At the DFT-r2SCAN level, La4PoTe3 (#221) shows a formation energy from the elements of -1.75 eV per atom.
According to DFT-PBEsol, TlLi2AsSe2S2 (#42) has a formation energy from the elements of -0.60 eV per atom.